## aragonite-type praseodymium borate
r²SCAN results
root-mean-square displacement of praseodymium atoms along a at 298 K: 0.070 Å
RMS atomic displacement (Pr, b axis, 298 K): 0.067 Å
298 K rms displacement ⟨u_c²⟩^(1/2) of praseodymium atoms: 0.068 Å
root-mean-square displacement of boron atoms along a at 298 K: 0.076 Å
RMS atomic displacement (B, b axis, 298 K): 0.070 Å
298 K rms displacement ⟨u_c²⟩^(1/2) of boron atoms: 0.074 Å

## In2Ba3O6 [I4/mmm]
r²SCAN results
ΔE_f: -2.4 eV atom⁻¹